First-principles data

Task: estimate the PBEsol result for HgSbTe2 in Amm2.
Answer: electronic density of states near the Fermi level (within about 0.2 eV) 0.416 states/eV per atom and Fermi-surface average of v_F 8.116 10⁵ m/s

Q: What does PET-OMAD-S (machine-learned potential) give for Y3Rh2ZnIn3 in P-62m?
A: The E_f is -0.7 eV per atom.

Task: estimate the vdW-DF-cx result for TaW3S5Se3 in Cm (+2% biaxial (100) strain at constant perpendicular cell length).
Answer: electronic density of states near the Fermi level (within about 0.4 eV) 0.245 states/eV per atom

Q: What does PBEsol give for RbTlSc2S4 in P-6m2?
A: The incompressibility is 55 GPa.

Task: estimate the LDA result for stannite-type Cu2ZnSiTe4.
Answer: volume 25 A^3/atom

Q: What does mBEEF give for ScHf2VC4 in P2/m (-1.5% biaxial strain in the (010) plane)?
A: The computed band-gap energy is 0.0 eV.

Q: What does PBEsol give for alpha-lithium iodate (+1% strain applied along the [0001] axis)?
A: The strain energy is 0.099 meV atom⁻¹ and the uniaxial stress (+ tensile, − compressive) is 0.577 GPa.

Q: What does HSEsol give for α-diarsenic tritelluride?
A: The computed band-gap energy is 0.7 eV.
In experiments on it, the band gap is 1.0 eV (298 K).

Q: What does PET-OMAD-S (machine-learned potential) give for HfAlNbN3 in P-3m1 (P-3m1 ordered phase, 0% dissimilar pairs)?
A: The E_f is -1.4 eV per atom.

Q: What does r2SCAN+rVV10 give for HfN (hafnium(III) nitride) in P63/mmc (-1.5% strain applied along the [0001] axis) (remark: doubtful)?
A: The Fermi-surface average of v_F is 5.202 10⁵ m/s.

Q: What does r2SCAN give for NbFe4Rh in F-43m (++−− spin pattern) (remark: doubtful)?
A: The energy relative to the FM-initialized state is 427.7 meV per Fe atom.

Task: estimate the MS2 result for CsRbSn2O3 in R-3m (+1.2% [1-100]/[0001] shear strain).
Answer: effective mass of electrons 0.32 m0

Q: What does PBEsol give for Mg6SeS2Te3 in P31m ((0001) plane strained biaxially by +1%) (remark: doubtful)?
A: The directional harmonic mean hole mass ⟨1/m_h*⟩⁻¹ is 0.476 m0.

Task: estimate the PBEsol result for SrPb4Se4S in Immm.
Answer: volume 28 A^3/atom

Task: estimate the rSCAN result for LaSc2Si4 in Immm ((001) plane strained biaxially by -1.5%).
Answer: electronic density of states near the Fermi level (within about 0.2 eV) 0.409 states/eV per atom

Task: estimate the r2SCAN result for Nb4W2CoAg in R-3m (with the lattice vectors of Nb4W2CoCu).
Answer: mean NN distance 2.694 Å and average Ag-site bond length (8 nearest neighbors) 2.795 Å

Task: estimate the r2SCAN result for Ti4Ir2Co4NiPtAl4 in I-42m (+1% uniaxial strain along [001]).
Answer: mean transverse normal strain -0.335 %

Task: estimate the MACE-MPA-0 (machine-learned potential) result for Sr2AuBiO6 in C2/m (remark: without LO-TO splitting).
Answer: ω_max(Γ) 622 cm^-1

Task: estimate the r2SCAN+rVV10 result for Ge3Sb2Se3Te3 in R3m.
Answer: volume 27 A^3/atom

Task: estimate the r2SCAN+rVV10 result for HfTaTeSSe2 in Pm (+2.4% biaxial (001) strain at constant perpendicular cell length).
Answer: electronic density of states near the Fermi level (within about 0.4 eV) 0.473 states/eV per atom, strain energy 13.05 meV atom⁻¹ and average in-plane stress (tensile positive) 3.322 GPa

Q: What does PBEsol give for Pt2PdFe9 in P4/mmm (-1% uniaxial strain along [001])?
A: The unit-cell parameter a is 3.692 Å, the unit-cell parameter c is 10.91 Å, the volumetric mass density is 11.15 g cm⁻³, the mean NN distance is 2.589 Å, the d_min(Fe–first shell) is 2.586 Å and the maximum first-shell bond length around iron is 2.611 Å.

Q: What does r2SCAN give for Al3B2As5 in Imm2?
A: The volume is 19 A^3/atom.

Q: What does PBEsol give for KGaTe2 in Cccm (remark: doubtful)?
A: The directional harmonic mean hole mass ⟨1/m_h*⟩⁻¹ is 0.831 m0.

Task: estimate the PET-MAD-S 1.6 (machine-learned potential) result for Y5HfZn6 in Immm.
Answer: lowest optical phonon frequency at Γ (imaginary shown as negative) 48.84 cm^-1